Within r2SCAN+rVV10, one Kr atom in non-crystalline La2Si2O7 (remark: not checked against measurements; a learned potential made the glass; in some cells a lower path may be missing, or the top is approximate, as no saddle converged, or what the saddle joins is unconfirmed, or one of the path's saddles is unconfirmed, so the barrier may be too low, or the energy may include a settling of the glass, or the gas only turns or shifts at the saddle, or counted from a lower form of the glass) is found to have a 5-cell median of the bottleneck energy on the easiest diffusion path through the glass, relative to the most stable site of 3.03 eV and a diffusion barrier including zero-point energy, from the lowest-energy site to the top of the easiest path through the glass (median over 5 cells) of 3.03 eV.